Task: estimate the HSE result for TaNb₂S₂Se₄ (P3m1).
Answer: density of states within about 0.2 eV of the Fermi energy 0.514 states/eV per atom

Task: estimate the GGA-PBEsol result for AlTlSb₂ (I4̄2d).
Answer: bulk modulus 44 GPa